DFT results

Formula & System & Method & Remark & Energy of the final state relative to the neutral dangling bond alone and HCl in the gas [eV] \\
\hline
threefold-coordinated Ge with a dangling bond, bonded to two Ge and one Si, near the interface of SiO$_{2}$ on strain-relaxed Si$_{0.25}$Ge$_{0.75}$(001) & 0.5 Å into the Si0.25Ge0.75 from interface 2, total charge 0, reaction: Ge• + HCl → Ge-Cl + H & HISS & one path at one site in one model; the released atom ends up bonded, not free; an end point may not be fully relaxed; not checked against measurements & -0.11 \\